thermally driven ALD of iridium on the (211) face of Ir from successive pulses of Ir(C5H7O2)(CO)2, O2 and H2, doses: 10 Pa for 2 s then 100 Pa for 10 s then 100 Pa for 10 s, with 5 s purges, acac: acetylacetonate; a mean-field microkinetic model on RPBE//rev-vdW-DF2 (worse than guessing on published processes) (remark: this model missed its lab check; every site acts as a step edge in the model; the precursor already loosens a ligand as it lands; the model has no sink for the precursor's carbon, so any that stays limits growth; etching; that may be false, as this functional puts deposition too far uphill; etching may be this functional's error); net Ir GPC at 100 °C -0.58 atoms/nm²; net Ir GPC at 200 °C -3.2 atoms/nm²; net Ir GPC at 300 °C -4600 atoms/nm²; net Ir GPC at 400 °C -23000 atoms/nm²
thermal ALD of IrSi on Si-terminated IrSi(011) (axes b < a < c) from Ir(C2H4)2Cp, then Si2Cl6, then H2, doses: 10 Pa for 2 s then 100 Pa for 10 s then 100 Pa for 10 s, with 5 s purges; a mean-field microkinetic model on optB88-vdW//rev-vdW-DF2 (worse than guessing on published processes) (remark: this model missed its lab check; growth from the precursor alone may be false; the model has no sink for the precursor's carbon, so any that stays limits growth; no growth of IrSi; that may be false, as this functional puts deposition too far uphill; not yet steady); net Ir GPC at 200 °C 0.0051 atoms/nm²; net Si GPC at 200 °C 0.00 atoms/nm²